Simulation summary

ferroelectric orthorhombic hafnia, Sr at the Hf position ($\mathrm{Sr_{Hf}}$), spin magnetic moments of 0 and 1 μB in charge states 0 and -1, respectively / DFT-r2SCAN (remark: one charge is never the lowest (negative U); such barriers missed their lab check, and real ones can be far lower) / classical capture barrier from the configuration-coordinate curves (hole capture at charge -1) 0.44 eV